Calculated properties

crystal  symmetry  case  functional  net spin within the atom's Voronoi cell [electrons]
diamond cubic Si  -  niobium substitutional, charge 0, spin 1/2, about D2d symmetry, nucleus: Si with 4 Si at 2.35 to 2.36 Å, 3.84 Å from the atom with the most spin, mean of 4 alike  PBEsol on HSE06 geometries  0.000
3C-SiC  No. 216  interstitial nitrogen atom, 3C polytype, charge 0, spin 1/2, about C2v symmetry, nucleus: C with 4 Si at 1.85 to 1.89 Å, 2.79 Å from the atom with the most spin, mean of 4 alike  r2SCAN on HSE06 geometries  0.025